ωB97X-D3(BJ) run on gaseous SiCl3(hfac), name: trichloro(hexafluoroacetylacetonato)silane finished: smallest ∠(Cl–Si–O) = 75 deg, θ_max(Cl–Si–O) = 172 deg, O–Si–O angle = 65 deg